First-principles data

DFT (r2SCAN) predicts that LiMgIr2As [Cc] has a magnetic moment per atom of 0.00 μB/atom.
DFT (r2SCAN) predicts that Ca2ScInSe5 [P-3m1] has a magnetic moment per atom of 0.00 μB/atom.
DFT (PBE) gives Ta4OsC3 [P63/mmc] a magnetic moment per atom of 0.00 μB/atom.
DFT (r2SCAN) predicts that Mn4Pt3CuSb4 [P-43m] has a magnetic moment per atom of 1.43 μB/atom.
DFT (r2SCAN) gives Ra4SrUO8 [C2] a magnetic moment per atom of 0.00 μB/atom.
r²SCAN+rVV10 gives CaCrN2 [R-3m] (remark: the magnetic order is undecided) a magnetic moment per atom of 0.50 μB/atom.
r²SCAN+rVV10 predicts that LuBiSe3 [Cmc21] has a magnetic moment per atom of 0.00 μB/atom.
DFT (r2SCAN) predicts that NiRh2Al3 [P4/mmm] has a magnetic moment per atom of 0.00 μB/atom.
DFT (r2SCAN) predicts that Zr2Tl3Ge2Te2 [I4/mmm] has a magnetic moment per atom of 0.00 μB/atom.
DFT (r2SCAN) predicts that Sr3NiInO6 [R-3c] (remark: the magnetic order is undecided) has a magnetic moment per atom of 0.09 μB/atom.
DFT (r2SCAN) gives Pt6Sn2Si [P-62m] a magnetic moment per atom of 0.00 μB/atom.
DFT (r2SCAN) predicts that LiMnCrCl6 [P312] has a magnetic moment per atom of 0.00 μB/atom.
DFT (r2SCAN) predicts that SrLa2Hg6 [P6/mmm] has a magnetic moment per atom of 0.00 μB/atom.
r²SCAN+U predicts that CdNiF5 [P-1] has a magnetic moment per atom of 0.00 μB/atom.
hybrid DFT (HSE06) predicts that Ba2TaMoO6 [Fm-3m] has a magnetic moment per atom of 0.00 μB/atom.
DFT (r2SCAN) predicts that Mo2GaC MAX phase [P63/mmc] has a magnetic moment per atom of 0.00 μB/atom.
r²SCAN+rVV10 gives CoSbS [Pca21] a magnetic moment per atom of 0.00 μB/atom.
PBE0 predicts that RbK3Cl4 [Im-3m] has a magnetic moment per atom of 0.00 μB/atom.
r²SCAN+U gives MgFeMo2O8 [C2/m] (remark: the magnetic order is undecided) a magnetic moment per atom of 0.33 μB/atom.
r²SCAN+rVV10 gives SrCa2Br6 [R-3] a magnetic moment per atom of 0.00 μB/atom.
DFT (r2SCAN) gives LuNbB4 [P6/mmm] a magnetic moment per atom of 0.00 μB/atom.
DFT (r2SCAN) predicts that Li7TaO6 [R3] has a magnetic moment per atom of 0.00 μB/atom.
r²SCAN+U predicts that ScCrF6 [P21/c] has a magnetic moment per atom of 0.00 μB/atom.
DFT (r2SCAN) gives ScMnBe [P4_122] a magnetic moment per atom of 0.00 μB/atom.